We ran HSE06 on the (100) surface of In2GaAl2Sb5 (I-4m2) (6.7 Å film) and found that its IP is 5.00 eV.

We ran HSE06+D3(BJ) on an ultrathin sheet of Zr4S5SeTe2 (Pm) (1-layer) (remark: doubtful: this k-mesh is coarse for a metal) and found that its IP is 5.48 eV.

When a PbVO3Cl(001) slab (Pnma) (film thickness 7.1 Å) is calculated with r2SCAN, the IP is 7.67 eV.

When an In2Ga2N3As(11-20) slab (P3m1) (film thickness 7.1 Å) is calculated with r2SCAN, the IP is 5.14 eV.

We ran PBEsol on a Mg2Cd3STe4(100) slab (Imm2) (film thickness 9.0 Å) and found that its IP is 5.68 eV.

We ran r2SCAN on a Br-for-I substitution (BrI) (2-fold site) in a sheet of scandium oxyiodide (12.5% Br doping) (remark: doubtful) and found that its IP is 6.09 eV.

When the (0001) surface of W3Te4 (R-3) (7.8 Å film) is calculated with r2SCAN, the IP is 4.59 eV.

We ran HSE12+SOC on a KIrS2(11-20) slab (P-3m1) (film thickness 3.7 Å) and found that its IP is 3.86 eV.

When a Te-for-Se substitution (TeSe) (site 1 of 3) in a sheet of Hf2SSe3 (substituted fraction x = 1/18) is calculated with PBEsol, the IP is 5.46 eV.

When a MgAgP(110) slab (F-43m) (film thickness 10.7 Å) is calculated with r2SCAN, the IP is 4.23 eV.

We ran LDA on an ultrathin sheet of Ca2CdI6 (P-31m) (4-layer) (remark: doubtful: the result may owe much to the strain of another method's geometry) and found that its IP is 6.68 eV.

When a sheet of CaMgSbI (R-3m) (1 layer) is calculated with HSE06+D3, the IP is 5.58 eV.

We ran HSE06 on a CaZnPH(11-20) slab (P6_3mc) (film thickness 7.9 Å) and found that its IP is 4.62 eV.

When a KNa2P(110) slab (Fm-3m) (film thickness 12.7 Å) is calculated with PBEsol, the IP is 3.03 eV.

When the (100) surface of In2AlAsSb2 (I-4m2) (4.4 Å film) is calculated with PBEsol, the IP is 4.90 eV.

When an InGa4P2As3(100) slab (I-4m2) (film thickness 8.0 Å) is calculated with PBEsol, the IP is 5.03 eV.

We ran MGGAC on an InGaTe2(101) slab (I4/mcm) (film thickness 13.0 Å) and found that its IP is 4.33 eV.

We ran r2SCAN+D3(BJ) on an ultrathin sheet of Mo5S6Se4 (Cm) (2-layer) and found that its IP is 5.49 eV.

We ran r2SCAN on a K3Na2I5(100) slab (Immm) (film thickness 9.5 Å) and found that its IP is 5.68 eV.

When an ultrathin sheet of Bi2In2Sb2Te9 is calculated with HSE06, the IP is 5.36 eV.

We ran HSEsol on the (010) surface of SrScCuTe3 (P21/m) (8.4 Å film) and found that its IP is 5.34 eV.

We ran r2SCAN on a Pb3CdS2Se2(10-10) slab (R-3m) (film thickness 3.6 Å) and found that its IP is 4.53 eV.

We ran HISS on a (010)-cut slab of K2NaGaAs2 (roughly 7 Å in thickness, outermost K sites occupied by Cs) and found that its IP is 1.83 eV.

We ran HSE06 on a Cs2IrClBr5(100) slab (I4mm) (film thickness 11.0 Å) and found that its IP is 6.86 eV.

We ran HSE12+SOC on a BiSO3F(010) slab (P2_1/m) (film thickness 3.5 Å) and found that its IP is 7.31 eV.

We ran r2SCAN+SOC on a Sn2HgS3(110) slab (I4/mmm) (film thickness 11.5 Å) and found that its IP is 4.49 eV.

We ran r2SCAN on the (11-20) surface of MgTi3O6 (R-3) (10.3 Å film) and found that its IP is 4.16 eV.

We ran PBEsol+D3(BJ) on a sheet of LiAlP2S6 and found that its IP is 6.50 eV.

When the (010) surface of LuBiO4 (P2/c) (10.8 Å film) is calculated with EV93 (remark: doubtful: the cells may differ in a second way, such as a distortion that only some of them made, so their differences needn't come from the stated change), the IP is 6.59 eV.

When a sheet of CuAlTe2 (Pm) (3 layers) is calculated with HSE06+D3, the IP is 5.00 eV.

When a Ba4Bi2S(110) slab (C2/m) (film thickness 8.9 Å) is calculated with HSE06, the IP is 3.09 eV.

We ran r2SCAN on the (100) surface of BeHgZn3Te5 (Imm2) (6.4 Å film) and found that its IP is 5.15 eV.